We ran DFT (PBEsol) on Sc3In2N5 [R-3m] (-2.4% biaxial strain in the (0001) plane) and found that its orientationally averaged effective hole mass (harmonic average) is 0.401 m_0, its E(ε) − E(0) is 20.55 meV/atom and its average in-plane stress (tensile positive) is -11.87 GPa.
When cubic GeTe is calculated with DFT (PBEsol), the compression modulus is 56 GPa. As measured, GeTe (R3m) has a bulk modulus of 49.9 GPa.